First-principles data

Within r2SCAN, Sn substituting for Sb in Ca3NSb in P63/mmc (1 in 6) is found to have a calculated widest DOS gap near the Fermi level EF of 0.853 eV and a calculated energy separation between the highest filled and lowest empty states of 0.000 eV.
The (001) surface of Sn2Si5 in C2/m (9.2 Å film, hydrogen-capped) was studied in HISS, where its calculated band gap Eg equals 1.48 eV.